DFT-r2SCAN run on Ge5SiC4 (space group Imm2, no. 44), 9 GPa finished: density of states within about 0.2 eV of the Fermi level = 0.161 states/eV per atom